According to PBEsol on HSE06 geometries, the Pd_{C} defect in cubic diamond (carbon) (charge 0, spin 1, about C3v symmetry, nucleus: Pd with 7 C at 1.85 to 2.50 Å, part of the defect and with the most spin) (remark: transition-metal guests' couplings missed their lab check; the orbital term is left out, and may be large) has a dipolar ¹⁰⁵Pd hyperfine coupling constant T (A∥ = A_iso + 2T) of 26.7 MHz. At the DFT-PBEsol level, calcium- and titanium-codoped wurtzite Al0.67Sc0.33N, with 8.33% and 8.33% of cation sites occupied, respectively (fully relaxed, one Al24Sc16Ti4Ca4N48 SQS, lowest unconstrained polarization switching pathway found for 48 f.u.) (remark: not checked against measurements) shows an energy barrier to polarisation reversal, ΔEb of 22.3 meV per formula unit. According to DFT-r2SCAN, a self-supporting film (orientation (11-20), thickness 1 nm) of trigonal Al3Ni2 [P-3m1] (thickness of 5 atomic planes) (remark: this method missed its lab check on elements' work functions) has a WF of 4.83 eV. At the transition-state theory with Eckart tunneling on PBE0-D3(BJ)//ωB97X-D3(BJ) level, the gas-phase protolysis Pt(MeCp)(CH3)2F + HF → Pt(MeCp)(CH3)F2 + CH4 (remark: the same calculation in ωB97M-V missed its lab check on rates; part of the path wasn't followed, so the barrier may be higher) shows a log10 of the bimolecular rate constant in cm³/(molecule·s) at 100 °C (high-pressure limit) of -33.4, a log10 of the bimolecular rate constant in cm³/(molecule·s) at 200 °C (high-pressure limit) of -29.1, a log10 of the bimolecular rate constant in cm³/(molecule·s) at 300 °C (high-pressure limit) of -26.3 and a log10 of the bimolecular rate constant in cm³/(molecule·s) at 400 °C (high-pressure limit) of -24.3. According to DFT-HSE06, P_{N}–F_{N} in wurtzite gallium nitride [P6_3mc] (charge +1, spin 1/2, about C1 symmetry, nucleus: F with 3 Ga at 1.99 to 2.29 Å, part of the defect, 2.53 Å from the atom with the most spin) (remark: this charge is never the stable one; in a test radical the isotropic part was over 25% off the all-electron value) has an isotropic part of the fluorine-19 hyperfine coupling of 1094 MHz and an anisotropic ¹⁹F hyperfine constant b (A∥ = a + 2b) of 102 MHz. According to a mean-field microkinetic model on r2SCAN+rVV10//rev-vdW-DF2 (worse than guessing on published processes), thermal ALD of NiSi on Ni/Si-terminated NiSi(010) (axes b < a < c) from Ni(dmap)2, then Si3H8 (doses: 10 Pa for 2 s then 100 Pa for 10 s, with 5 s purges, dmap: 1-dimethylamino-2-propoxide) (remark: this model missed its lab check; growth from the precursor alone may be false; the precursor already loosens a ligand as it lands; the model has no sink for the precursor's carbon, so any that stays limits growth; saturation is unsure, as dense layers rebuild the surface; self-limited growth, off the film's composition, with solid SiO2 favoured; the amount may depend on the film's assumed reach) has a net areal density of Ni atoms added per cycle at 100 °C of 21 atoms/nm² and a net areal density of Si atoms added per cycle at 100 °C of 43 atoms/nm². According to DFT-r2SCAN, a self-supporting film (orientation (10-11), thickness 0.78 nm) of hexagonal tantalum disilicide [P6_222] (20-layer slab, Si-terminated on both sides, outermost Si–Si interlayer spacing 0.67 Å before relaxation, transport along [1-210] at 300 K) (remark: not checked against measurements) has a ballistic conductance normalised to width of 2.06 G₀/nm, a Sharvin conductance per unit cross section GSh/A of 0.205 ×10¹⁵ S/m², a ballistic conductance per unit area normalised by its bulk value of 0.550 and a fraction of bulk conductivity at the same constant scattering time of 0.235. At the PBEsol on r2SCAN geometries level, the W_{i} defect in orthorhombic rhodium silicide [Pnma] (remark: not checked against measurements; it pushes an atom of Rh off its site) shows a dissolution energy of W, referenced to bulk W of 4.72 eV. According to RPBE on r2SCAN geometries, the Re_{W} defect in tetragonal tungsten disilicide [I4/mmm] (chemical potentials bounded by the elemental phases or spontaneous vacancy formation, competing compounds not considered) (remark: not checked against measurements; may not be converged with the cell's size) has a Re impurity formation energy in the W-rich limit, referenced to bulk Re of 0.10 eV and a Re impurity formation energy in the Si-rich limit, referenced to bulk Re of -0.81 eV. According to r2SCAN+rVV10, the band of the C-C stretch of CH bonded to two C and Cu (mixed with the bend of CH bonded to two C and Cu; C-C stretch of CH bonded to two C; the higher in wavenumber of 2 such; one mode per cell) at the reacting site after the step RuCp2 → Ru(C5H5)* + C5H5* on pristine Cu(111) (cell area 0.9 nm²) (remark: not checked against measurements; the product may have lower forms) has an IR intensity per cell with the field normal to the surface of 0.0 km/mol. According to r2SCAN on HSE06 geometries, the Os_{Ti} defect in antiferrodistortive STO (charge +2, spin 1, about C1 symmetry, nucleus: O with 1 Os at 1.88 Å, 1 Ti at 2.12 Å and 2 Sr at 2.71 to 2.79 Å, 1.88 Å from the atom with the most spin, mean of 2 alike) (remark: some of the distortion may be the host's own; in a test radical the isotropic part was over 25% off the all-electron value) has an isotropic hyperfine interaction with the oxygen-17 nucleus of -5.25 MHz and an anisotropic ¹⁷O hyperfine coupling constant b (A∥ = a + 2b) of -8.21 MHz. At the RPBE ΔSCF on r2SCAN+rVV10 geometries level, a Mo atom (in Cl4Mo; bonded to 4 Cl, and to 3 Ni of the surface) of the adsorbed product of the step MoCl5 → MoCl4* + Cl* on bare Ni(111) surface (adsorbed at an areal density of 1.20/nm²) (remark: its lab check passed, but had no case like this; its calibration, in a metal, may not carry over; the product may have lower forms; about the mean of a spin-split line; less sure for a transition metal in a compound) shows a Mo 3d5/2 core-level binding energy relative to EF (calibrated against one experimental peak) of 227.99 eV.